Within r2SCAN, La3NbO7 (space group Cmcm) is found to have an incompressibility of 129 GPa.

Li2PaI6 (lithium protactinium iodide) (space group #163) was studied in r2SCAN+rVV10, where its incompressibility equals 18 GPa.

Within r2SCAN, strontium tetraborate (SrB4O7) (space group #5) is found to have an incompressibility of 171 GPa.

Within r2SCAN+rVV10, MoCd8As15 (molybdenum cadmium arsenide) (space group #1) is found to have an incompressibility of 42 GPa.

InSeF (space group #12) was studied in r2SCAN+rVV10, where its incompressibility equals 30 GPa.

Within r2SCAN, Hf3Ge2N2 (space group #164) is found to have an incompressibility of 170 GPa.

Within r2SCAN, intermetallic Au2In3Sn (space group #224) is found to have an incompressibility of 71 GPa.

Within r2SCAN, GdLu2H3O3 (space group #119) is found to have an incompressibility of 139 GPa.

Li2Al7O2N6F (space group I-4m2) was studied in r2SCAN, where its incompressibility equals 144 GPa.

intermetallic Ti5Ag4 (space group #156) was studied in r2SCAN, where its incompressibility equals 109 GPa.

Within r2SCAN, FeCo2Ni2 (space group I4/mmm) is found to have an incompressibility of 208 GPa.

Ta3AsS6 (space group #193) was studied in PBEsol, where its incompressibility equals 69 GPa.